Simulation summary

| formula | case | functional | Cl(center)–O(ligand) distance [angstrom] | bond angle ∠(O–Cl–O) [degrees] |
|---|---|---|---|---|
| gaseous ClO2⁻ | singlet, anion of: chlorine dioxide | ωB97X-D3(BJ) | 1.555 | 113 |